Computed values

We ran HSEsol on Sc2AlN3 (space group P-3m1) (on the lattice of Sc2GaN3) and found that its computed direct gap Eg,dir is 3.020 eV.
We ran DFT (PBE) on Sr₂ZrRuO₆ (space group P4/mmm, No. 123) and found that its ΔEf is -2.52 eV/atom.